First-principles data

When ZnHfN2 in I4_1/amd is calculated with PET-OMat-S (machine-learned potential), the elastic Debye temperature is 445.8 K.
When fcc palladium (uniaxial strain ∥ [111]: +0.8%) is calculated with r2SCAN-L, the resistivity times mean free path, ρλ (in the basal plane) is 4.424 10⁻¹⁶ Ω m², the resistivity times mean free path, ρλ (along c) is 4.854 10⁻¹⁶ Ω m², the energy relative to the unstrained cell is -0.458 meV/atom and the uniaxial stress, positive in tension is 1.233 GPa.